Formula & Space group & Case & experimental value & Theory & Remark & E$_{form}$ [eV per atom] \\
\hline
Cr$_{4}$ScP$_{2}$ & P4$_{2}$/mnm, No. 136 & - & - & GGA-PBE & - & -0.58 \\
CuAu-ordered GaAlN2 & P-4m2 & - & - & PET-MAD-S 1.6 (machine-learned potential) & - & -1.16 \\
PbTaCSn & P3m1, No. 156 & - & - & GGA-PBEsol & - & 0.53 \\
Li2IrO3 & C2/m & - & - & GGA-PBE & - & -1.14 \\
SnMg$_{2}$S$_{3}$ & P$\bar{3}$m1, No. 164 & - & - & PET-OMat-S (machine-learned potential) & - & -1.04 \\
Sc3InN4 & C2/m & C2/m order with 42% unlike pairs & - & r²SCAN & - & -1.62 \\
AuInO & P4/mmm, No. 123 & - & - & GGA-PBE & - & 0.05 \\
K$_{3}$SbS$_{4}$ & I$\bar{4}$3m, No. 217 & - & - & GGA-PBEsol & - & -0.89 \\
NbKCl$_{6}$ & P2$_{1}$, No. 4 & - & - & MS2 & doubtful: it includes the strain energy of another functional's geometry & -1.59 \\
ordered CdTe$_{0.25}$Se$_{0.5}$S$_{0.25}$ & P$\bar{4}$2m, No. 111 & - & - & PET-OMat-S+D3(BJ) (machine-learned potential) & - & -0.52 \\
GeSb$_{2}$S$_{2}$Te$_{2}$ & I$\bar{4}$m2, No. 119 & - & - & r²SCAN+rVV10 & - & -0.02 \\
ordered GaP$_{0.2}$As$_{0.6}$Sb$_{0.2}$ & Cm, No. 8 & - & - & LAK & doubtful: it includes the strain energy of another functional's geometry & -0.42 \\
ordered W$_{0.5}$Mo$_{0.5}$P$_{1.5}$Sb$_{0.5}$ & Cm, No. 8 & - & - & TPSS & doubtful: it includes the strain energy of another functional's geometry & -0.23 \\
Pd$_{4}$Gd$_{4}$Ge$_{3}$ & C2/c, No. 15 & - & - & PBE+U & - & -0.87 \\
ordered RuGe$_{0.5}$Si$_{0.5}$ & Fm$\bar{3}$m, No. 225 & - & - & SevenNet-l3i5 (machine-learned potential) & - & -0.41 \\
PtHf$_{4}$Si$_{3}$ & Pm, No. 6 & - & - & MACE-MPA-0 (machine-learned potential) & - & -0.89 \\
CdSnSeTe & P4mm, No. 99 & - & - & GGA-PBEsol & - & -0.35 \\
Cr$_{2}$ZrN$_{3}$ & Immm, No. 71 & - & - & GGA-PBE & - & -0.86 \\
ordered Mg$_{0.5}$Zn$_{0.5}$GeO$_{3}$ & Cm, No. 8 & - & - & GGA-PBE & doubtful: it includes the strain energy of another functional's geometry & -1.63 \\
NbAlO$_{4}$ & P$\bar{1}$, No. 2 & - & - & DFT-LDA & doubtful: it includes the strain energy of another functional's geometry & -3.13 \\
WTaSe4 & P-6m2 & - & - & r²SCAN & doubtful: it includes the strain energy of another functional's geometry & -0.76 \\
ZrSiO$_{4}$ & P2$_{1}$/m, No. 11 & - & ZrSiO4 (zircon, I41/amd): formation enthalpy -2033.4 kJ/mol (298 K) & GGA-PBE & doubtful: it includes the strain energy of another functional's geometry & -2.90 \\
OsSr$_{2}$O$_{2}$S$_{2}$ & Imm2, No. 44 & - & - & vdW-DF-C09 & - & -1.80 \\
InSb$_{3}$Se$_{2}$Te$_{4}$ & Cm, No. 8 & - & - & r²SCAN & doubtful: it includes the strain energy of another functional's geometry & -0.23 \\